La-Ir-Pt-Ga compound La2IrPt3Ga4 [P-4m2], neutral vacancy on the lanthanum sublattice (V_La), relative to the pure elements, supercell of 30 atoms | r²SCAN+rVV10 | E_form 4.71 eV
MnIn2GeO6 [R3], neutral vacancy on the indium sublattice (V_In) (site 2 of 2), relative to the pure elements, supercell of 40 atoms | DFT (r2SCAN) | E_form 3.95 eV
Sr-Pt-In compound SrPtIn4 [P2_1/m], neutral vacancy on the platinum sublattice (V_Pt), relative to the pure elements, supercell of 24 atoms | DFT-PBEsol | E_form 1.98 eV
scandium indium aluminum nitride Sc3InAl4N8 [Pm], neutral vacancy on the aluminum sublattice (V_Al) (site 3 of 4), relative to the pure elements, supercell of 48 atoms | hybrid DFT (HSE06) | E_form 9.32 eV